Computed values

SnSi5Ge6 in C2, +3% uniaxial strain along [010], other dimensions held / GFN1-xTB (tight binding) / hole eff. mass (directional harmonic avg.) 0.155 m0 / strain-induced change in total energy 7.190 meV/atom / stress along the uniaxial loading direction (positive for tension) 3.179 GPa